## low-density non-crystalline InGaZnO₄ (mass density 4.75 g/cm³), Zn atom (neighbours O at 1.85, 1.88 and 1.89 Å; nearest metal Zn at 2.73 Å; 2.55 Å from the defect) at an O vacancy with two H 3.0 Å away (charge +1; as H2; the missing O was bonded to 1 Ga and 2 Zn; the metals nearest to the vacant site are Ga at 1.8 Å, Zn at 2.6 Å, Zn at 2.8 Å, In at 3.1 Å and Ga at 3.7 Å)
r2SCAN meta-GGA results
remark: a learned potential made the glass; the structure isn't a minimum in HSE06; this form is never the stable one in HSE06
net s spin on the atom (in its PAW sphere): 0.000 electrons
net p spin on the atom (in its PAW sphere): 0.003 electrons
net d spin on the atom (in its PAW sphere): 0.007 electrons

## clean β-Si₃N₄(0001), etch step CF4(g) → CF2 (on 1 N) + 2 F (each on 1 Si), with the surface's Si-N formed (CF4 breaking its C-F bond), 1.50 nm^2 surface supercell
RPBE//r2SCAN+rVV10 results
remark: not checked against measurements; the surface is metastable, as it has a lower form
adsorption energy before reaction (negative if bound): 0.32 eV
reaction energy (from the separated reactants to the product): -3.72 eV

## added chlorine atom in amorphous Ta₄N, mean of per-cell values, not corrected for tunneling
RPBE + harmonic transition-state theory on rescaled r2SCAN geometries and vibrations results
remark: not checked against measurements; a most stable site has a host atom moved to another place, and a lower one may have been missed; for H in metallic glasses such barriers are mostly above the measured ones; a learned potential made the glass; may be off by several orders of magnitude
log10 of the diffusivity in m²/s (25 °C): -52.9
log10 of the diffusivity in m²/s (100 °C): -43.7
log10 of the diffusivity in m²/s (400 °C): -27.3

## the reaction Al(C2H5)3* → Al(C2H5)2* + C2H5* on Al-terminated RuAl(100) precovered with 5.6 Cl per nm², 1.07 nm² cell
harmonic transition-state theory on RPBE//rev-vdW-DF2 results
remark: the search may have missed a lower arrangement of the layer; may be too fast, as any rise to the separated fragments isn't counted
log10 of the forward rate constant in s⁻¹ (200 °C): 11.2
log10 of the forward rate constant in s⁻¹ (300 °C): 11.5
log10 of the forward rate constant in s⁻¹ (400 °C): 11.8

## bare a-Al₂O₃, one impact of a neutral 25 eV Ar atom, at normal incidence, aiming point 0.1 Å from the highest-lying atom (O), impact line 0.10 Å from top O and 1.49 Å from Al 0.5 Å deeper than the top, slab temperature 0 K
r2SCAN molecular dynamics results
remark: the total energy wasn't well conserved; one trajectory, not a mean; a learned potential made the glass
kinetic energy of the atoms that stay (at the run's end, after 372 fs): 6.47 eV
gain in potential energy (at the run's end, after 372 fs): 6.87 eV
energy carried off by the damping that stands for the surrounding solid (at the run's end, after 372 fs): 11.56 eV

## gaseous TeH(NHtBu), name: (tert-butylamido)hydridotellurium
ωB97M-V//ωB97X-D3(BJ) results
Te 5p share of the extra electron's orbital in the fragmented anion: 97 %
root-mean-square radius of the extra electron's orbital in the fragmented anion: 1.8 Å

## reactant complex of the gas-phase silylation Ni(acac)2 + SiH2Cl2 → Ni(SiHCl2)(acac) + Hacac, triplet; Hacac: acetylacetone (enol), acac: acetylacetonate
ωB97X-V results
Ni-O distance (bond that the reaction breaks): 1.95 Å
Ni-O Mayer bond order (bond that the reaction breaks): 0.94
H-Si distance (bond that the reaction breaks): 1.47 Å
H-Si Mayer bond order (bond that the reaction breaks): 0.94
Ni-Si distance (bond that the reaction forms): 3.62 Å
Ni-Si Mayer bond order (bond that the reaction forms): 0.00

## Mg diffusion along the (10-12)[1-210] symmetric tilt grain boundary in hcp Ru
DFT (PBEsol) results
remark: the same calculation in r2SCAN missed its lab check
activation energy including any defect formation (along [1-210]): 3.90 eV
activation energy including any defect formation (along [10-1-1]): 4.49 eV

## amorphous indium zinc oxide with an atomic In:Zn ratio of 1:5, O atom (bonded to 4 Zn; 3.28 Å from the defect) at an O vacancy holding one H (charge +1; as H on metal; the missing O was bonded to 1 In and 3 Zn; nearest metals Zn at 2.0 Å, Zn at 2.2 Å, In at 2.6 Å, Zn at 2.7 Å and Zn at 3.2 Å)
r2SCAN meta-GGA results
remark: not checked against measurements; a learned potential made the glass; without the cell's charged background, about 0.2 eV higher per unit of positive charge; with the core hole its sign may differ
initial-state O 1s binding-energy shift (relative to its element's mean in the defect-free film): -0.57 eV
initial-state O 1s binding-energy shift (relative to the same atom without the defect): 0.06 eV

## amorphous indium zinc oxide with an atomic In:Zn ratio of 1:1, In atom (bonded to 5 O; to 6 O without the defect; 2.27 Å from the defect) at an O vacancy holding one H (charge +1; as H on metal; the missing O was bonded to 3 In and 1 Zn; nearest metals Zn at 1.8 Å, In at 2.2 Å, In at 2.3 Å, In at 2.8 Å and In at 2.9 Å)
LAK on r2SCAN geometries results
remark: such values missed their lab check, which had only other elements; a learned potential made the glass
quadrupole coupling C_Q of ¹¹⁵In: -157 MHz

## amorphous In2O3, O atom (bonded to 3 In; 3.36 Å from the defect) at interstitial H (charge +1; as a hydroxyl; nearest metals In at 2.4 Å, In at 2.7 Å, In at 2.8 Å, In at 2.9 Å and In at 3.7 Å)
r2SCAN meta-GGA results
remark: such values missed their lab check; a learned potential made the glass
quadrupole coupling C_Q of ¹⁷O: 3.64 MHz
field-gradient asymmetry η: 0.30

## CH4 adsorbed on 4H-SiC(000-1), with one H on each top C atom, coverage 1.02 per nm², intact
ωB97M-V//r2SCAN+rVV10 results
remark: not checked against measurements
adsorption energy (negative if bound): -0.13 eV